Simulation summary

PBEsol ΔSCF on r2SCAN geometries predicts that substitutional F on the O site complexed with substitutional La on the Zr site in monoclinic ZrO₂ (charge 0, on the O site with 3 Zr at 2.05 to 2.16 Å, atom: F with 2 Zr at 2.19 Å, 1 La at 2.46 Å and 6 O at 2.65 to 2.78 Å, part of the defect) (remark: such values missed their lab check, which had only other elements) has a F 1s XPS chemical shift vs. F on the O site (q = +1) of -0.44 eV.